triclinic MgVO₃ (P1̄) by r²SCAN+U -> magnesium electric field gradient (Vzz) -0.88 ×10²¹ V/m², electric field gradient asymmetry η at the magnesium nucleus 0.55, magnitude of the Mg quadrupole coupling constant 4.21 MHz, highest nuclear quadrupole resonance frequency of magnesium 1.20 MHz, vanadium electric field gradient (Vzz) 3.79 ×10²¹ V/m², electric field gradient asymmetry η at the vanadium nucleus 0.54
monoclinic ordered K₀.₅Na₀.₅O₂ (P2/c) by r²SCAN shifted to the HSE06 gap -> refractive index (589 nm, 55° from c) 1.57, n (E ∥ b, λ = 589 nm) 1.62, n (λ = 589 nm, E at 28° to a) 1.80
monoclinic RbCrIO₆ (C2) by r²SCAN+SOC -> orbital magnetic moment of chromium with spins along [0.39 0.10 1] -0.029 μ_B, orbital magnetic moment of chromium with spins along [−0.03 1 −0.18] -0.028 μ_B
tetragonal BaAu₄Bi₄ (P4₂/nmc) by r²SCAN+rVV10 -> gold electric field gradient (Vzz) -11.7 ×10²¹ V/m², electric field gradient asymmetry η at the gold nucleus 0.27
monoclinic ordered Mg₀.₈Zn₀.₂O (C2/m), Mg self-interstitial by r²SCAN with HSE06 band edges (remark: further charges may be stable) -> number of unpaired electrons per defect of charge +2 0.00, number of unpaired electrons per defect of charge +1 1, number of unpaired electrons per defect of charge 0 0.00
Hf3AuC2 (P63/mmc) by r²SCAN -> gold electric field gradient (Vzz) -44.6 ×10²¹ V/m², electric field gradient asymmetry η at the gold nucleus 0.00, magnitude of the Au quadrupole coupling constant 590 MHz, highest nuclear quadrupole resonance frequency of gold 295 MHz
triclinic Cs₂Hg₂F₇ (P1̄) by r²SCAN shifted to the HSE06 gap -> real part of the complex refractive index at 589 nm 1.38
orthorhombic ordered Hg₀.₅Zn₀.₅S (Pmn2₁) by r²SCAN -> effective mass of the hole polaron 0.64 m_0
PZT 50/50 (100) [perovskite (110)] on rhombohedral barium titanate (112̄0) by r²SCAN+rVV10 -> work of separation W_sep 2.52 J m⁻², dipole potential step across the interface -0.89 eV
monoclinic FePd₈Pt₂ (C2/m) by r²SCAN+SOC -> orbital magnetic moment of iron with spins along [−0.55 0 1] 0.064 μ_B, orbital magnetic moment of platinum with spins along [−0.55 0 1] 0.116 μ_B, Fe orbital moment for magnetization along the b axis 0.062 μ_B, Pt orbital moment for magnetization along the b axis 0.121 μ_B
Fe4Pt5 (I4/mmm) by r²SCAN -> electric field gradient asymmetry η at the iron nucleus 0.01
Mg3Ir2In (Cmmm) by r²SCAN -> iridium electric field gradient (Vzz) 12.7 ×10²¹ V/m², electric field gradient asymmetry η at the iridium nucleus 0.37, magnitude of the Ir quadrupole coupling constant 252 MHz, highest nuclear quadrupole resonance frequency of iridium 129 MHz
orthorhombic NaCuTiS₃ (Pnma), interstitial H by HSE -> E(+1/0) - E_VBM 0.72 eV, E_CBM - E(+1/0) 0.23 eV
a-In₄₀O₆₀, interstitial Ag by HSE (remark: this method failed its lab check; a learned potential made the glass) -> standard deviation of the thermodynamic transition level ε(+3/+2) with respect to the VBM, over sites 0.58 eV, standard deviation of the thermodynamic transition level ε(+2/+1) with respect to the VBM, over sites 0.25 eV, standard deviation of the thermodynamic transition level ε(+3/+1) with respect to the VBM, over sites 0.28 eV
silica on a silicon(001) substrate, rough model by r²SCAN with HSE06 band edges (remark: the glass was annealed by switching bonds; this method missed its lab check) -> band offset VBM(Si) − VBM(SiO₂) 3.48 eV, IPE threshold 3.70 eV
Ir2ZnIn2 (C2/c), 193Ir Mössbauer spectrum by r²SCAN -> Ir quadrupole splitting -5.03 mm/s, iridium electric field gradient (Vzz) -32.6 ×10²¹ V/m², electric field gradient asymmetry η at the iridium nucleus 0.09
monoclinic LaAs₂ (P2₁/c) by HSE06+SOC -> thermoelectric power of the undoped crystal at 300 K with density-of-states scattering -28 uV/K
CaB₂O₄-I, hole carriers by HSE06+SOC -> Seebeck coefficient S at T = 300 K and doping concentration 1e+18 cm⁻³ 666 uV/K, Seebeck coefficient S at T = 300 K and doping concentration 1e+19 cm⁻³ 468 uV/K, Seebeck coefficient S at T = 300 K and doping concentration 1e+20 cm⁻³ 274 uV/K, Seebeck coefficient S at T = 300 K and doping concentration 1e+21 cm⁻³ 109 uV/K
monoclinic Ta₂Sb₅S₁₂ (C2/m) by r²SCAN+rVV10 -> K 20.8 GPa, AU 11
monoclinic Ba₂P₇Cl (P2₁/m) by HSE06+SOC -> thermoelectric power of the undoped crystal at 900 K with density-of-states scattering -168 uV/K
orthorhombic AuF₄ (Fdd2) by r²SCAN -> Au RMS displacement per axis at 0 K 0.035 angstrom, F RMS displacement per axis at 0 K 0.071 angstrom
tetragonal FeAgAl₂ (P4/mmm) by r²SCAN+SOC -> magnetocrystalline anisotropy energy per unit volume 0.092 MJ/m³, MCA energy 0.032 meV per magnetic atom
bilayer nickelate La₃Ni₂O₆ by r²SCAN+U -> occupation n_2p per O atom 4.9, centre of gravity of the occupied O 2p states with respect to the top of the valence band -2.46 eV
monoclinic Ba₇Pd₄Au (Cm) by r²SCAN -> gold electric field gradient (Vzz) 8.37 ×10²¹ V/m², electric field gradient asymmetry η at the gold nucleus 0.45, magnitude of the Au quadrupole coupling constant 111 MHz, highest nuclear quadrupole resonance frequency of gold 57.1 MHz